Simulation summary

Crystal & Case & Functional & Remark & Ground-state intrinsic atomic orbital (IAO) charge on the silicon atom [e] \\
\hline
Si(001)–SiO$_{2}$ interface model 2 & Si atom (bonded to 4 Si at 2.33 to 2.44 Å; 1.3 Å from the defect's centre; 1.5 Å into the Si from the interface) at an O vacancy (charge 0; 0.9 Å into the Si from the interface) in a stack & DFT-HSE06 & one small model of the interface & -0.15 \\
4H-SiC with SiO$_{2}$ films on its polar faces & Si atom (bonded to 4 C at 1.84 to 1.99 Å; bonded to the added C; 3.2 Å into the 4H-SiC from the interface at the Si face (0001) of 4H-SiC) at interstitial C (charge +2; 4.2 Å into the 4H-SiC from the interface at the Si face (0001) of 4H-SiC) in a stack & DFT-HSE06 & one small model of the interface & 1.11 \\